Simulation summary

With GGA-PBEsol, we obtain for the (110) surface of Rh2CdSn (space group Fm-3m) (4.5 Å film) a mean distance to the nearest neighbour of 2.711 Å, a distance between the film's outermost nuclei of 2.834 Å and a shortest distance between two atoms of 2.686 Å. With GGA-PBEsol, we obtain for Ag2Li2Cl3Br (11-20) (space group #160) (t_film = 5.7 Å) a surface energy of 0.29 J/m2. With Vashishta (force field), we obtain for the (0001) surface of α-quartz SiO2 (space group P3221) (11.0 Å film) a surface energy of 0.35 J/m2. When SiO2 (quartz, P3121) is measured, the mean surface energy is 0.78 J/m² (powder). Calculations on AlTi (11-20) (space group #187) (t_film = 10.1 Å) with GGA-PBE yield a surface energy of 1.47 J/m2. With PET-OMAD-S (machine-learned potential), we obtain for nitrogen incorporated on the carbon sublattice (N(C)) in Si7C (space group #2) (site fraction 1/4) a substitution energy of -1.07 eV. Calculations on Ge2Si (001) (space group #15) (9.7 Å slab, dangling bonds saturated with H) with r²SCAN yield a surface energy relative to the bulk and H2 molecules of 0.223 J/m². Calculations on Ti2CaSrO6 (100) (space group #121) (t_film = 5.5 Å) with GGA-PBEsol (remark: doubtful: it includes the strain energy of another functional's geometry) yield a surface energy of 1.03 J/m2. With GGA-PBEsol, we obtain for sulfur incorporated on the nitrogen sublattice (S(N)) (next to 3 La and 3 Y) in Y2LaN3 (space group #164) (site fraction 1/12) a lattice constant a of 3.547 Å, a lattice constant c of 8.797 Å, a mean distance from the doped site to its 6 nearest neighbours of 2.677 Å and a change in volume per atom of 2.945 %. Calculations on the (100) surface of PtCu5 (space group C2/m) (20.9 Å film) with r²SCAN yield a mean distance to the nearest neighbour of 2.503 Å, a distance between the film's outermost nuclei of 19.02 Å and a shortest distance between two atoms of 2.432 Å. With r²SCAN, we obtain for the (100) surface of Cd2ZnSSe2 (space group I-4m2) (4.2 Å film) an ionization potential of 5.94 eV. With GGA-PBEsol, we obtain for ZnCdMgTe3 (10-10) (space group #186) (t_film = 7.7 Å) an electron affinity of 3.70 eV. Calculations on GeSb (space group #225) with GGA-PBEsol yield a volume of 23.4 Å³/atom.